Within r2SCAN meta-GGA, a neutral N vacancy in LiNbN2 (Pnma) (N-rich) is found to have an energy of formation of 2.21 eV.
Within r2SCAN meta-GGA, a neutral N-site vacancy (VN) in ZnZr6N4 (Cmcm) (N-rich) is found to have an energy of formation of 3.65 eV.
A neutral O-site vacancy (VO) in rubidium ruthenate (Pnma) (O-rich) was studied in r2SCAN meta-GGA, where its energy of formation equals 1.99 eV.
Within r2SCAN meta-GGA, a neutral Ga vacancy in BaPd6Ga4 (P-6m2) (Ga-rich) is found to have an energy of formation of 1.41 eV.
Within r²SCAN+rVV10, a neutral Se vacancy in Zn4TeSe3 (I-42m) (Se-rich) is found to have an energy of formation of 3.76 eV.
Within HSE06 hybrid DFT, a neutral O-site vacancy (VO) in Na2GeTeO6 (R3) (O-rich) is found to have an energy of formation of 2.66 eV.
A neutral Se-site vacancy (VSe) in Ge3TeSe2 (P3m1) (Se-rich) was studied in r²SCAN+rVV10, where its energy of formation equals 2.47 eV.
Within r²SCAN+rVV10, a neutral Cd vacancy in CdZn2S3 (Cmc21) (Cd-rich) is found to have an energy of formation of 4.38 eV.
Within r2SCAN meta-GGA, a neutral Ti-site vacancy (VTi) in ilmenite cadmium titanate (R-3) (Ti-rich) is found to have an energy of formation of 13.84 eV.
Within r²SCAN+rVV10, a neutral Te vacancy in Ag3SbTe3 (R-3) (Te-rich) is found to have an energy of formation of 1.66 eV.
A neutral Mg-site vacancy (VMg) in Mg5Au4Zn4 (I4/m) (Mg-rich) was studied in r2SCAN meta-GGA, where its energy of formation equals 1.37 eV.
Within r²SCAN+rVV10, a neutral Ca-site vacancy (VCa) in BaCaSn (Pnma) (Ca-rich) is found to have an energy of formation of 2.54 eV.
Within r²SCAN+rVV10, a neutral Au-site vacancy (VAu) in Au3TaTe4 (P-43m) (Au-rich) is found to have an energy of formation of 0.28 eV.
Within r2SCAN meta-GGA, a neutral Na vacancy in NaAuSn (Imm2) (Na-rich) is found to have an energy of formation of 1.52 eV.
Within r2SCAN meta-GGA, a neutral O vacancy in Sr6BiAl(BO3)6 (R-3) (O-rich) is found to have an energy of formation of 5.49 eV.
Within r2SCAN meta-GGA, a neutral Co-site vacancy (VCo) in Mn5Co6Ge (Immm) (Co-rich) is found to have an energy of formation of 1.84 eV.
Within r2SCAN meta-GGA, a neutral Si-site vacancy (VSi) in two-layer pseudowollastonite (calcium metasilicate) (C2/c) (Si-rich) is found to have an energy of formation of 11.45 eV.
Within r2SCAN meta-GGA, a neutral O-site vacancy (VO) in RbSr2Nb3O10 (P4/mbm) (O-rich) is found to have an energy of formation of 4.39 eV.
Within r2SCAN meta-GGA, a neutral Se-site vacancy (VSe) in Bi3AuSe2 (P-3m1) (Se-rich) is found to have an energy of formation of 0.81 eV.
A neutral vanadium-site vacancy (v_V) in NaMnVO4 (Pnma) (V-rich) was studied in r²SCAN+U, where its energy of formation equals 8.85 eV.
Within r2SCAN meta-GGA, a neutral Cu-site vacancy (VCu) in YCuTe2 (P3m1) (Cu-rich) is found to have an energy of formation of -0.13 eV.
Within r²SCAN+rVV10, a neutral S-site vacancy (VS) in Zn3TeS2 (Cc) (S-rich) is found to have an energy of formation of 3.85 eV.
Within r²SCAN+rVV10, a neutral Ag-site vacancy (VAg) in Ag2SbSe3 (Pnma) (Ag-rich) is found to have an energy of formation of 0.53 eV.
A neutral O-site vacancy (VO) in Y3InO6 (Ia-3) (O-rich) was studied in HSE06 hybrid DFT, where its energy of formation equals 5.18 eV.
Within r²SCAN+U, a neutral O vacancy in NaCa8SmTi10Si10O50 (P1) (O-rich) is found to have an energy of formation of 5.46 eV.
Within HSE06 hybrid DFT, a neutral O vacancy in calcite-type ScBO3 (R-3c) (O-rich) is found to have an energy of formation of 6.76 eV.
Within r2SCAN meta-GGA, a neutral Mg-site vacancy (VMg) in Mg4ZnSe5 (R3m) (Mg-rich) is found to have an energy of formation of 5.49 eV.
Within r²SCAN+rVV10, a neutral Te vacancy in AgCu2AsTe4 (I-42m) (Te-rich) is found to have an energy of formation of 1.19 eV.
A neutral O-site vacancy (VO) in InSnO2 (R-3m) (O-rich) was studied in r2SCAN meta-GGA, where its energy of formation equals 3.85 eV.
Within r²SCAN+U, a neutral Mn-site vacancy (VMn) in SrMn3(PO4)3 (Imma) (Mn-rich) is found to have an energy of formation of 5.24 eV.
A neutral O-site vacancy (VO) in K4HfO4 (P-1) (O-rich) was studied in r2SCAN meta-GGA, where its energy of formation equals 5.72 eV.
A neutral Fe-site vacancy (VFe) in Fe3Pt2 (I4/mmm) (Fe-rich) was studied in r2SCAN meta-GGA, where its energy of formation equals 1.31 eV.